Computed values

Q: What does TM give for Al5As3Sb2 in Imm2 (+1% biaxial strain in the (001) plane)?
A: The V/N is 25.2 A^3/atom.

Q: What does vdW-DF-cx give for tetragonal IrAsO₄ in I4₁md, no. 109?
A: The V/N is 10.9 A^3/atom.

Task: estimate the GFN1-xTB (tight binding) result for orthorhombic ordered AlP₀.₇₅As₀.₂₅ in Amm2, no. 38.
Answer: V/N 21.4 A^3/atom

Q: What does DFT-r2SCAN give for monoclinic KLaTi₂O₆ in C2/m, no. 12 (-2% uniaxial strain along [010])?
A: The V/N is 16.7 A^3/atom.